First-principles data

r2SCAN predicts that HfSi$_{2}$O$_{6}$ (No. 15) has a crystal density of 4.82 g/cm³, a formation energy with respect to competing phases of 50 meV atom⁻¹ and a cohesive energy (E$_{coh}$) of 6.90 eV atom⁻¹. PET-MAD, on structures that it relaxed and DFT didn't predicts that a MnCoB$_{3}$(1 3 1) slab (No. 63) (remark: on (131), next to B and Co) has a co-adsorption energy of neighbouring H$_{2}$ fragments from a machine-learning interatomic potential at its own optimised geometries of -0.51 eV. the study of doping limits (r²SCAN+rVV10, against HSE06's band edges) predicts that MgInGaTe$_{4}$ (No. 82) has a CBM energy minus n-type Fermi-level pinning energy of 0.67 eV, a p-type pinning energy relative to the VBM of 0.74 eV and a larger of the n-type and p-type doping limits of 0.74 eV. r2SCAN gives a neutral O vacancy in BaYCuFeO$_{5}$ (No. 99) a change in net spin moment caused by a single vacancy of 0.00 μ_B.